formula, space group, system, functional, remark, change in the rigid work of separation per V atom (from the pure crystal's) [eV], "peak traction (in rigid separation, estimated at r2SCAN's peak opening) [GPa]", "relative change in the peak traction (from the pure crystal's, estimated at r2SCAN's peak opening) [%]"
molybdenum, Im3̄m, "(100) cleavage through a layer of substitutional V on Mo sites, 2.52 V atoms/nm² (1 per 4 primitive surface cells), charge-neutral supercell, cleaved between atomic layers 1.58 Å apart", RPBE on rescaled r²SCAN geometries, not checked against measurements; may be of another magnetic state, -0.09, 38.3, 3.0